Computed values

crystal; system; functional; remark; substitution energy ΔE_sub (Br source: HBr gas minus 0.5 H2, Si sink: solid Si) [eV]
Si-terminated C49-TiSi2(021) surface with one Si atom 5.4 Å below it replaced by Br; a < c < b axis convention; r2SCAN+rVV10 on rescaled rev-vdW-DF2 geometries; "the same calculation in rev-vdW-DF2 missed its lab check on pure metals; the real surface would probably be partly covered by its own adatoms"; 3.08